Computed values

| formula | system | method | remark | result |
|---|---|---|---|---|
| SiHF(ads) → SiH(ads) + F(ads) on Si-terminated RhSi(011) (MnP type, axes b < a < c) | - | rev-vdW-DF2 | not checked against measurements | surface reaction energy ΔE, each adsorbate in its own cell -0.02 eV |
| reaction [Co(H2O)6]³⁺ + F⁻ ⇌ [CoF(H2O)5]²⁺ + H2O in aqueous solution | - | PBE0-D3(BJ)/SMD//B3LYP-D4 with 12 explicit outer waters | the same calculation in ωB97M-V/SMD missed its lab check; the method's mean absolute error on like measurements is 2.2 log units | log stability constant (log₁₀ K) at 25 °C 4.6 |
| ZnO (P63mc) with B on 2.78% of the Zn sites (1.2×10²¹ cm⁻³) | periodic array of neutral dopants, at the undoped r2SCAN lattice, no spin-orbit coupling | HSE06 on r2SCAN geometries | not checked against measurements | number of free electrons per dopant atom 1; calculated host bandgap before doping 2.514 eV |
| low quartz (silicon dioxide) | O monovacancy, total magnetic moment 1 μB for q = +1 and 0 μB for q = 0, metastable configuration at q = +1 | DFT-r2SCAN | one charge is never the lowest (negative U); from an extrapolated curve; such values missed their lab check | Franck–Condon energy EFC in final charge state +1, from the ground-state geometry of initial charge state 0 1.44 eV; Huang–Rhys factor in charge state +1, starting from the geometry of charge state 0 35 |
| V_O filled by two H in amorphous In-Ga-Zn-O, In:Ga:Zn = 1:1:2 | average over sites | r2SCAN + transition-state theory | a learned potential made the glass; not checked against measurements; in r2SCAN it would probably ionise first at some sites | log10 k_hop(100 °C) in s⁻¹, minimum-Ea H migration between metal cations, defect charge 0 2.3; log10 k_hop(250 °C) in s⁻¹, minimum-Ea H migration between metal cations, defect charge 0 5.4; log10 k_hop(400 °C) in s⁻¹, minimum-Ea H migration between metal cations, defect charge 0 7.2 |
| V_O filled by two H in amorphous In-Ga-Zn-O, In:Ga:Zn = 10:1:1 | - | DFT-r2SCAN | a learned potential made the glass; not checked against measurements; the RPA puts such levels lower in energy | standard deviation of the (+2/0) charge transition level over sites 0.17 eV; standard deviation of the (+2/0) charge transition level over sites, after any downhill hop in each charge state 0.25 eV |
| bare Si(100), with buckled dimers (p(2×2)) | one impact of a neutral 12 eV He atom, incident along the normal, aimed at a point 0.1 Å from the middle of the widest gap between the top atoms, on a line that passes 2.00 Å from Si 1.4 Å below the top and 0.10 Å from Si 2.7 Å below the top, slab at 0 K, at the moment of the greatest force on the projectile | RPBE on r2SCAN geometries | not checked against measurements; one trajectory, not a mean | potential energy referenced to the undisturbed surface and a distant projectile 10.97 eV |
| gaseous CF2SH | - | ωB97M-V//ωB97X-D3(BJ) | not checked against measurements | EA (adiabatic) 1.54 eV |
| clean Co(0001) surface | inhibitor layer of butylphosphonic acid (bound by BuPO3H2 → PC4H10O3* + ½ H2), surface cell area 1.47 nm² | optB88-vdW//r2SCAN+rVV10 | r2SCAN+rVV10 missed its lab check on layers' densities and losses | mean reaction energy of the molecules added between 4.1 and 4.8 per nm² -1.99 eV; mean reaction energy of the molecules added between 4.8 and 5.4 per nm² -1.91 eV; mean reaction energy of the molecules added between 5.4 and 6.1 per nm² 2.10 eV |
| gaseous CuCl(PH3) | name: chloro(phosphine)copper | PBE0-D3(BJ)//ωB97X-D3(BJ) | not checked against measurements | vertical IP 9.21 eV; EA (adiabatic) 0.25 eV; vertical detachment energy of the anion 0.75 eV |
| clean W(110) surface | dichlorobis(cyclopentadienyl)hafnium adsorbed on a full inhibitor layer of bis(dimethylamino)dimethylsilane (bound by SiMe2(NMe2)2 → SiC4H12N* + C2H6N*; 1.3 per nm²), 1.48 nm² periodic slab, gas held at 10 Pa | transition-state theory on rev-vdW-DF2//r2SCAN+rVV10 | not checked against measurements; the inhibitors move aside, over an unknown barrier; with estimated vibrations | lg θeq for molecular adsorption at 250 °C, with no reactions considered -11.5 |
| gas-phase ion-pair formation e⁻ + AlH2(tBu) → AlH2⁻ + tBu⁺ + e⁻ | - | r2SCAN-D4//ωB97X-D3(BJ) | not checked against measurements | 0 K thermochemical threshold energy 8.39 eV |
| gas-phase ligand-exchange reaction NbI5 + AlH3 → NbHI4 + AlH2I | - | ωB97X-D3(BJ) | - | d(Nb-I) for the reacting bond of reactant 1 2.60 angstrom; first-reactant Mayer bond order for the Nb–I bond that undergoes reaction 1.27; net charge on the Nb atom in reactant 1 by Hirshfeld partitioning 0.46 e; second reactant's reacting Al–H bond length 1.59 angstrom; MBO of the reacting Al–H bond in reactant 2 0.95; charge on the aluminum centre in the second reactant by Hirshfeld partitioning 0.49 e |
| P21/c monoclinic phase of HfO2 with Dy dopants at 18.8% of cation sites and charge-neutralizing O vacancies at 4.69% of sites | relaxed lattice parameters and positions (zero stress), one Hf26Dy6O61 SQS, no configurational averaging | r2SCAN+rVV10 | - | direction-averaged clamped-strain static permittivity 16.7; minimum principal value of the static relative permittivity tensor at fixed strain 14.9; intermediate principal static dielectric constant at constant strain 17.2; largest principal low-frequency dielectric constant, clamped (fixed strain) 18.1 |
| gas-phase dissociation TiH(NHMe)3⁺ (rearranged) → TiH(NHMe)2⁺ + NHMe | - | ωB97M-V//ωB97X-D3(BJ) | not checked against measurements | ΔE of dissociation at 0 K 3.93 eV |
| hydrogen-terminated Ge(110) surface | reaction SnCl4(g) + H* → SnCl3* + HCl(g) (exchange with a surface group; the two bonds swap partners) at a surface Ge atom, 1.36 nm² supercell | HSE06-D3(BJ)//r2SCAN+rVV10 | not checked against measurements | pre-reaction adsorption energy, negative when bound -0.50 eV; energy of reaction between isolated reactants and isolated products -0.58 eV; reaction energy from separated reactants to adsorbed products, before desorption -0.86 eV; desorption energy of the gaseous product 0.28 eV |